DFT results

Crystal	System	Functional	Remark	Thermodynamic transition level ε(+1/0) relative to the 4H-SiC valence band maximum [eV]
a C vacancy near the interface of SiO2 on 4H-SiC(11-20)	2.2 Å into the 4H-SiC from interface 2, at a site bonded to 4 Si	DFT-r2SCAN	one site in one model; the defect moves or rebonds away from this site; the same calculation in HSE06 missed its lab check	1.29